Computed values

crystal & space group & method & remark & result \\
\hline
RhAlI$_6$ & C2, monoclinic & PBEsol+DMFT & - & long-time d-shell moment in the paramagnet (maximum over sites) 0.000 μ_B; maximum equal-time d-shell moment 1.119 μ_B \\
Ta2W & C2/m & PET-OMat-S (machine-learned potential) & without LO-TO splitting & ω$_{max}$(Γ) 172 cm⁻¹ \\
Ag$_3$AuS$_2$ & R32, rhombohedral & PET-OMat-S (machine-learned potential) & - & bulk elastic modulus 33 GPa \\
HfIrCoAl & F-43m & HSE & - & computed VBM–CBM gap 0.00 eV \\